DFT results

When Ba₂CuO₄ (I4/mmm) is calculated with SevenNet-l3i5 (machine-learned potential), the V/N is 15.6 Å3/atom. When orthorhombic CuGeO3 (Pmma) (-0.5% uniaxial strain along [010]) is calculated with r²SCAN (remark: not the ground state), the maximum local spin moment is 0.687 Bohr magnetons. When GeTa (Cmcm) (cell parameters taken from HfGe) is calculated with GGA-PBEsol, the near-Fermi-level density of states (DOS, window half-width ≈ 0.2 eV) is 0.685 states/eV per atom, the Drude plasma energy ħω_p averaged over directions is 5.214 eV and the product of resistivity and electron mean free path, averaged over directions is 10.01 10⁻¹⁶ Ω m². We ran N12 on BGaTa₂ (P6₃/mmc) and found that its near-Fermi-level density of states (DOS, window half-width ≈ 0.2 eV) is 0.219 states/eV per atom. When CdCl₂F₂Rb₂ (I4/mmm) (under 1.5 GPa pressure) is calculated with GGA-PBEsol, the εs is 6.5. When Pd (Fm-3m) (-1.6% biaxial strain in the (110) plane) is calculated with r²SCAN, the electron-phonon coupling constant λ is 0.386 and the mean free path of electrons at 300 K is 7.943 nm. When AlAsIn₃PSb₂ (Cm) is calculated with r²SCAN, the mean bond length at the In site for 4-fold coordination is 2.721 Å and the mean bond length at the Al site for 4-fold coordination is 2.564 Å. When Pb3Sn2SeTe4 (I4mm) (+2.4% uniaxial strain along [100], other dimensions held) is calculated with PET-OMAD-S (machine-learned potential), the lowest q = 0 optical phonon frequency ν_opt (minus sign if imaginary) is -42.13 cm⁻¹. When SiZn₄ (I4̄2m) (cell parameters taken from Au₄Si) is calculated with SOGGA, the c-axis resistivity–mean free path product is 7.403 10⁻¹⁶ Ω m². We ran r²SCAN on BeZn2STe2 (P63mc) (+3% biaxial strain in the (11-20) plane) and found that its strain energy Es is 16.07 meV atom⁻¹ and its half-trace of the in-plane stress tensor (compression negative) is 3.529 GPa. When Li2InGaS3Se (P1) is calculated with LDA, the V/N is 21.2 Å3/atom. We ran r2SCAN+SOC on OsPdAs (F-43m) and found that its near-Fermi-level density of states (DOS, window half-width ≈ 0.2 eV) is 0.433 states/eV per atom and its mean Fermi speed is 6.788 10⁵ m/s.